Computed values

Task: estimate the r2SCAN+U result for cubic Y2O3 (Ia-3).
Answer: net spin moment 0.0 Bohr magnetons per atom

Q: What does r2SCAN+rVV10 give for NaSr2YCu2Zn2 (P-6m2)?
A: The net spin moment is 0.0 Bohr magnetons per atom.